Calculated properties

Crystal, Space group, Functional, Remark, Result
tetragonal Pd8Mn2As, P4/mmm, r2SCAN, -, resistivity–mean free path product along the worst axis 45.7 ×10⁻¹⁶ Ω m²
MnCrSe4, P2/m, r2SCAN+rVV10, -, magnetic moment per atom 0.9 Bohr magnetons per atom
tetragonal HfCoSr2O6, P4/mmm, r2SCAN+U, -, magnetic moment at the Co site 2.49 μB
monoclinic PuAg2Rb2Se4, C2/m, r2SCAN+rVV10, -, absolute value of the spin moment μ_S at the Pu site (SOC included) 4.10 μB
tetragonal Pd3ScSr2As4, P-4m2, r2SCAN, -, NN Pd–As separation 2.52 angstrom; NN Sc–As separation 2.68 angstrom; NN Sr–As separation 3.34 angstrom
orthorhombic SnInCa4P2, Amm2, r2SCAN+rVV10, -, "unscreened plasma frequency 2.41 eV; v_F,rms 5.03 ×10⁵ m/s; bulk resistivity × electron mean free path 47.0 ×10⁻¹⁶ Ω m²; minimum plasma frequency 0.58 eV; maximum plasma frequency 3.60 eV; ρλ along the most favorable axis 26.3 ×10⁻¹⁶ Ω m²"
Y2PdSb2, P63mc, r2SCAN+rVV10, "metallic, and in good metals electrons carry most of the heat", "K/G 1.96; longitudinal speed of sound 4.45 km s⁻¹; shear sound velocity 2.45 km s⁻¹; mean sound velocity v_m 2.73 km s⁻¹; T_D 277 K; κ_ph,min 0.60 W/(m K)"
monoclinic Ta2LaO6, C2/m, r2SCAN, "metallic, and in good metals electrons carry most of the heat", "K/G 2.18; longitudinal speed of sound 5.41 km s⁻¹; shear sound velocity 2.89 km s⁻¹; mean sound velocity v_m 3.23 km s⁻¹; T_D 397 K; κ_ph,min 1.1 W/(m K)"
metascolecite (CaAl2Si3O10·2H2O), -, r2SCAN, -, energy offset between the first and second valence bands 0.00 eV
orthorhombic AlFe2Y, Pmma, r2SCAN, -, μ_0M 0.71 T; spin polarization at the Fermi level -9 %
tetragonal PdCs2H2, I4/mmm, r2SCAN+rVV10 shifted to the HSE06 gap, -, n_∞ 2.19; high-frequency dielectric constant 4.81; refractive index at a wavelength of 589 nm 2.84; static electronic birefringence 0.258; Δn at 589 nm 0.993; direct-transition absorption onset at α = 1 × 10⁴ cm⁻¹ 2.11 eV
tetragonal GaAu5Ba2, I4mm, r2SCAN, -, NN Au–Ga separation 2.55 angstrom; NN Ba–Au separation 3.37 angstrom
tetragonal ZnAg2Sr5, I4/mcm, r2SCAN, -, d_NN(Ag–Ag) 2.87 angstrom; NN Sr–Ag separation 3.39 angstrom; NN Sr–Zn separation 3.58 angstrom
monoclinic Sr3In2P4O16, P2_1/c, r2SCAN, -, effective mass of electrons along the crystallographic b axis 0.47 m₀; m_e* (20° from a*) 0.52 m₀; m_e* at 20° from c 0.58 m₀
La4Au3O4Cl, Amm2, r2SCAN, -, CBM effective mass 0.89 m₀
Hf3NbZn2, P4/mmm, r2SCAN, -, resistivity–mean free path product along the worst axis 33.2 ×10⁻¹⁶ Ω m²